{"compound": "YCmS3", "space_group": "Cmcm", "method": "r2SCAN", "n-type DOS effective mass [m0]": 0.63, "effective density of states at the conduction band edge at room temperature [cm⁻³]": 1.3e+19, "energy difference from the first conduction band to the next with the same spin [eV]": 0.58, "mh [m0]": 0.76, "hole density-of-states effective mass [m0]": 0.92, "300 K effective density of valence-band states NV [cm⁻³]": 2.2e+19}
{"compound": "C22H12Cl2", "space_group": "P2_1/c, #14", "method": "r²SCAN+rVV10", "n-type DOS effective mass [m0]": 5.8, "effective density of states at the conduction band edge at room temperature [cm⁻³]": 3.5e+20, "energy separation between the two lowest conduction bands [eV]": 0.00, "mh [m0]": 2.7, "hole density-of-states effective mass [m0]": 5.2, "300 K effective density of valence-band states NV [cm⁻³]": 3e+20}
{"compound": "PbMg2Cl6", "space_group": "P-31m, #162", "method": "r²SCAN+rVV10", "n-type DOS effective mass [m0]": 4.0, "effective density of states at the conduction band edge at room temperature [cm⁻³]": 2e+20, "energy separation between the two lowest conduction bands [eV]": 0.00, "mh [m0]": 1.3, "hole density-of-states effective mass [m0]": 1.9, "300 K effective density of valence-band states NV [cm⁻³]": 6.7e+19}
{"compound": "K2(N3)I", "space_group": "P4/mbm, #127", "method": "r2SCAN", "n-type DOS effective mass [m0]": 0.84, "effective density of states at the conduction band edge at room temperature [cm⁻³]": 1.9e+19, "energy separation between the two lowest conduction bands [eV]": 0.30, "mh [m0]": 1.2, "hole density-of-states effective mass [m0]": 4.2, "300 K effective density of valence-band states NV [cm⁻³]": 2.1e+20}
{"compound": "CsBrF4", "space_group": "Immm, #71", "method": "r2SCAN", "n-type DOS effective mass [m0]": 7.1, "effective density of states at the conduction band edge at room temperature [cm⁻³]": 4.7e+20, "energy separation between the two lowest conduction bands [eV]": 0.00, "mh [m0]": 4.3, "hole density-of-states effective mass [m0]": 6.7, "300 K effective density of valence-band states NV [cm⁻³]": 4.3e+20}
{"compound": "Tl3USn2Se6", "space_group": "C2/m, #12", "method": "r²SCAN+rVV10", "n-type DOS effective mass [m0]": 6.4, "effective density of states at the conduction band edge at room temperature [cm⁻³]": 4e+20, "energy difference from the first conduction band to the next with the same spin [eV]": 0.01, "mh [m0]": 0.83, "hole density-of-states effective mass [m0]": 2.7, "300 K effective density of valence-band states NV [cm⁻³]": 1.1e+20}
{"compound": "Fe2ZrF8", "space_group": "C2/m, #12", "method": "r²SCAN+U", "n-type DOS effective mass [m0]": 3.4, "effective density of states at the conduction band edge at room temperature [cm⁻³]": 1.6e+20, "energy difference from the first conduction band to the next with the same spin [eV]": 0.17, "hole density-of-states effective mass [m0]": 27, "300 K effective density of valence-band states NV [cm⁻³]": 3.5e+21, "splitting between the top valence band and the next same-spin band [eV]": 0.10}
{"compound": "Cu2MgSe2", "space_group": "Pnnm, #58", "method": "r2SCAN", "n-type DOS effective mass [m0]": 0.079, "effective density of states at the conduction band edge at room temperature [cm⁻³]": 5.6e+17, "energy separation between the two lowest conduction bands [eV]": 1.35, "mh [m0]": 1.2, "hole density-of-states effective mass [m0]": 1.5, "300 K effective density of valence-band states NV [cm⁻³]": 4.4e+19}
{"compound": "NiMn3Sn2(PO4)6", "space_group": "P1", "method": "r²SCAN+U", "n-type DOS effective mass [m0]": 12, "effective density of states at the conduction band edge at room temperature [cm⁻³]": 9.9e+20, "energy difference from the first conduction band to the next with the same spin [eV]": 0.21, "mh [m0]": 19, "hole density-of-states effective mass [m0]": 9.8, "300 K effective density of valence-band states NV [cm⁻³]": 7.7e+20}
{"compound": "langbeinite-type K2Mg2Be3F12", "method": "r2SCAN", "n-type DOS effective mass [m0]": 0.60, "effective density of states at the conduction band edge at room temperature [cm⁻³]": 1.2e+19, "energy separation between the two lowest conduction bands [eV]": 1.31, "mh [m0]": 33, "hole density-of-states effective mass [m0]": 22, "300 K effective density of valence-band states NV [cm⁻³]": 2.5e+21}
{"compound": "NaCd2Zn2As3", "space_group": "R-3m, #166", "method": "r2SCAN", "n-type DOS effective mass [m0]": 0.047, "effective density of states at the conduction band edge at room temperature [cm⁻³]": 2.5e+17, "energy separation between the two lowest conduction bands [eV]": 0.49, "mh [m0]": 0.54, "hole density-of-states effective mass [m0]": 1.4, "300 K effective density of valence-band states NV [cm⁻³]": 4.3e+19}
{"compound": "Rb2NaNbSe4", "space_group": "Fddd", "method": "r²SCAN+rVV10", "n-type DOS effective mass [m0]": 1.7, "effective density of states at the conduction band edge at room temperature [cm⁻³]": 5.5e+19, "energy separation between the two lowest conduction bands [eV]": 0.10, "mh [m0]": 2.9, "hole density-of-states effective mass [m0]": 5.0, "300 K effective density of valence-band states NV [cm⁻³]": 2.8e+20}